Q: What does TASK give for V_As near the Al0.25Ga0.75As/GaAs(001) interface, with the Al0.25Ga0.75As pseudomorphic (d_int = 5.0 Å in Al0.25Ga0.75As (interface #1), 1NN shell: 1 Al, 3 Ga) (remark: one site in one model; shallow levels aren't counted; the defect moves or rebonds away from this site; includes a wider rearrangement of the stack)?
A: The stable defect charge at EF − EV = 0, with EV that of GaAs is 1 e and the equilibrium charge state with EF at the conduction band edge of GaAs is -3 e.

Task: estimate the r2SCAN ΔSCF on r2SCAN+rVV10 geometries result for a Hf atom (in C11H24HfN3; bonded to 3 N and 5 C, and to O of the surface) of reacted HfCp(NMe2)3 (turned into C11H24HfN3 (with H from the slab, on O)) on OH/NH-terminated β-Si3N4(0001) with 6.0 OH nm⁻² and 6.0 NH nm⁻² (θ = 0.67 nm⁻²) (remark: not checked against measurements; the surface is metastable, as it has a lower form; other products may be lower; less sure for a transition metal in a compound).
Answer: ΔEB(Hf 4f7/2) vs. gas-phase CpHf[N(CH3)2]3 (Hf bonded to 3 N and 5 C) 0.69 eV, initial-state part of the Hf 4f7/2 shift (relative to Hf bonded to 3 N and 5 C in gaseous HfCp(NMe2)3) 1.46 eV and final-state (screening) part of the Hf 4f7/2 shift (relative to Hf bonded to 3 N and 5 C in gaseous HfCp(NMe2)3) -0.77 eV

Task: estimate the r2SCAN result for an In atom (bonded to 6 O at 2.15 to 2.28 Å) in non-crystalline In–Ga–Zn oxide with [In]:[Ga]:[Zn] = 3:1:1 (quenched structure 6, no defects) (remark: such values missed their lab check, which had only other elements; a learned potential made the glass).
Answer: ¹¹⁵In quadrupolar coupling constant C_Q -104 MHz and EFG asymmetry parameter η 0.88

Task: estimate the r2SCAN result for Pd diffusion via vacancies in zirconium monocarbide (ZrC) (Fm-3m) (substitutional on the C site, paired with V_C) (remark: not checked against measurements).
Answer: binding energy of the solute–vacancy pair (positive values mean binding) 0.14 eV